DFT results

crystal & symmetry & system & method & result \\
\hline
GeSi$_{4}$C$_{5}$ & R3m, No. 160 & at 6 GPa & rev-vdW-DF2 & unit-cell parameter a 2.682 Å; c-axis lattice parameter 50.11 Å; calculated density 3.910 g/cm³; mean nearest-neighbour distance 1.872 Å; shortest bond length from Ge to its first coordination sphere 2.556 Å; maximum distance from Ge to its first-shell neighbors 2.682 Å \\
HfZr$_{2}$SiO$_{8}$ & Pmmm, No. 47 & at 7.5 GPa & r2SCAN & unit-cell parameter a 3.098 Å; unit cell dimension b 6.532 Å; c-axis lattice parameter 6.664 Å; calculated density 6.366 g/cm³; mean nearest-neighbour distance 1.945 Å; average of the 6 shortest interatomic distances from the Zr site 2.076 Å \\